Simulation summary

crystal, space group, system, method, remark, surface energy γ [J m⁻²]
TcSrO3, C2/m, "(100) slab, 12.2 Å slab", MACE-MPA-0 (machine-learned potential), -, 0.6
Al12Ti, Im-3, "(001) slab, 7.6 Å slab", PBEsol, -, 1.1
Au7Zn2Ga2, Imm2, "(010) surface, 18.5 Å film", r²SCAN, -, 0.6
Ag2Ca3, P4/mbm, "(101) slab, 11.4 Å slab", LDA, doubtful: it includes the strain energy of another functional's geometry, 0.8
Pd4Pt5Ru, P4/mmm, "(110) slab, 5.8 Å slab", r²SCAN, -, 2.1
Sc2SiSe, R-3m, "(11-20) slab, 7.6 Å slab", BEEF-vdW, doubtful: it includes the strain energy of another functional's geometry, 1.3
CuPt4, I4/m, "(101) slab, 9.8 Å slab", PBEsol, -, 2.5
Sc8C2O, C2/m, "(110) slab, 5.6 Å slab", HSE06, doubtful: it includes the strain energy of another functional's geometry, 1.4